Calculated properties

Task: estimate the HSE06 hybrid DFT result for TiCoNi2Al4 in P4/mmm.
Answer: density of states within about 0.4 eV of the Fermi level 0.321 states/eV per atom

Task: estimate the DFT-LDA result for a neutral Mo monovacancy in A15 Mo3Ge (calculated in a cell of 32 atoms).
Answer: density of states within about 0.4 eV of the Fermi level 0.523 states/eV per atom